{"formula": "ordered Mg0.5Zn0.5O", "sg": "Pmc21", "case": "K in an interstitial position, an ordered alloy", "xc": "r2SCAN", "nearest-neighbour distance dNN of K (neighbour: O), charge +1 [Å]": 2.28}